Computed values

When TaNbRhCu (Pmmm) is calculated with DFT (r2SCAN), the Ta 5d projected DOS at the Fermi level (states/eV per Ta atom) is 0.82, the Nb 4d projected DOS at the Fermi level (states/eV per Nb atom) is 1.04, the Rh 4d projected DOS at the Fermi level (states/eV per Rh atom) is 0.52 and the Cu 3d projected DOS at the Fermi level (states/eV per Cu atom) is 0.17.
When C12H12ClNO2S3 (P-1) is calculated with r2SCAN+rVV10, the convex hull distance ΔE_hull is 237 meV per atom, the cohesive energy per atom is 4.71 eV per atom and the calculated density is 1.59 g/cm^3.
We ran DFT (r2SCAN) on monoclinic Fe2 Ni3 Pt2 (C2/m) and found that its E_form is -0.18 eV per atom.
When hexagonal Ge1 Sn3 Zr5 (P63/mcm) is calculated with DFT (r2SCAN) (remark: metallic, and in good metals electrons carry most of the heat), the B/G is 1.51, the longitudinal sound velocity v_L is 5.38 km/s, the S-wave velocity V_S is 3.19 km/s, the average sound velocity is 3.53 km/s, the θ_D is 378 K and the minimum phonon thermal conductivity is 0.85 W/mK.
When Rb2TeBr4F2 (C2/m) is calculated with r2SCAN+rVV10, the minimum Te–F interatomic distance is 2.05 Å, the minimum Te–Br interatomic distance is 2.73 Å and the minimum Rb–F interatomic distance is 2.82 Å.
We ran r2SCAN+rVV10 on the Mössbauer hyperfine parameters of 121Sb in orthorhombic Br4 Fe3 O4 Sb2 (Cmce) and found that its antimony isomer shift referenced to InSb is -4.28 mm/s, its Mössbauer quadrupole coupling of antimony is 17.11 mm/s, its electric field gradient V_zz at Sb is -39.0 ×10²¹ V/m² and its EFG asymmetry parameter η at the Sb site is 0.52.
We ran DFT (r2SCAN) on hexagonal Ru1 S6 Ta3 (P6322) and found that its imaginary part of the interband dielectric function at 3 eV is 8.7 and its imaginary part of the interband dielectric function at 5 eV is 9.4.
We ran r2SCAN+U on cubic Ag3 Cs4 Cu1 F12 (Im-3m) and found that its electric field gradient V_zz at Cs is -4.20 ×10²¹ V/m², its EFG asymmetry parameter η at the Cs site is 0.00, its Cs quadrupolar coupling constant C_Q (absolute value) is 0.349 MHz, its highest Cs NQR frequency is 0.075 MHz, its electric field gradient V_zz at Ag is -7.49 ×10²¹ V/m² and its EFG asymmetry parameter η at the Ag site is 0.00.